mBEEF run on AuAsO4 in I-4 finished: hole eff. mass (directional harmonic avg.) = 3.621 m₀
DFT-PBEsol run on Cd8S7O in P3m1 finished: enthalpy of formation = -0.65 eV atom⁻¹
DFT-r2SCAN run on NbInO4 in Pnc2, -2.4% isotropic strain within the (001) plane finished: a-axis lattice constant = 5.075 Å, b-axis length = 4.715 Å, lattice constant c = 5.971 Å, mass density = 6.316 g/cm^3, ⟨dNN⟩ = 1.929 Å, shortest O–X distance (X in the first shell) = 1.867 Å
PET-OMat-S (machine-learned potential) run on Na2CuTaS4 in I-42m finished: second-order elastic constant C44 = 1.58 GPa, polycrystalline Poisson's ratio ν (Hill average) = 0.425
DFT-r2SCAN run on CaB2ZrO6 in R-3c (remark: without LO-TO splitting) finished: highest-frequency Γ mode without LO–TO splitting = 1243 1/cm
BEEF-vdW run on InZrSeS in R3m finished: enthalpy of formation = -1.09 eV atom⁻¹
DFT-PBEsol run on K3InBr4 in I4/mmm, +3.6% biaxial strain in the (001) plane finished: min. optical phonon freq. at Γ (imag. as negative) = -28.26 1/cm, direction-averaged optical dielectric constant = 3.331, polarization-averaged long-wavelength refractive index = 1.825
PBEsol+SOC run on D019 InNi3 finished: net spin moment = 0.12 Bohr magnetons per atom